Calculated properties

Formula, Symmetry, Method, Distance to the next valence band [eV]
YAgS2, P3m1, r2SCAN meta-GGA, 0.00
SrNb2V2O11, R-3m, r2SCAN meta-GGA, 0.09
Pd2V2O7, C2/c, r2SCAN meta-GGA, 0.01
CHAgO2, Pccn, r2SCAN+rVV10, 0.00
CH5NaO6P2, P21/c, r2SCAN+rVV10, 0.00
C14H26MgO20S2, P-1, r2SCAN+rVV10, 0.22
WMo3Te2Se6, P3m1, r2SCAN+rVV10, 1.09
Ba2NbMoN5, Cmc21, r2SCAN meta-GGA, 0.12